r²SCAN gives Th3Pt3Sb4 (I-43d) a density ρ of 11.99 g/cm3, an E_compound − E_competing phases of -219 meV atom⁻¹ and an E_coh of 5.78 eV/atom.

r²SCAN gives perovskite CaRhO3 a density ρ of 5.63 g/cm3, an E_compound − E_competing phases of 25 meV atom⁻¹, an E_coh of 5.10 eV/atom and an electronic DOS g(EF) of 0.35 per eV per atom.

r²SCAN gives RbCu3Te2 (P-3m1) a density ρ of 4.64 g/cm3, an E_compound − E_competing phases of 106 meV atom⁻¹ and an E_coh of 3.15 eV/atom.

r²SCAN predicts that Ga3AlO6 (Ia-3) has a density ρ of 5.71 g/cm3, an E_compound − E_competing phases of 37 meV atom⁻¹ and an E_coh of 5.27 eV/atom.